DFT results

Formula & Space group & Functional & E$_f$ [eV/atom] \\
\hline
RbBiS$_2$ & R3m & optB88-vdW & -1.1 \\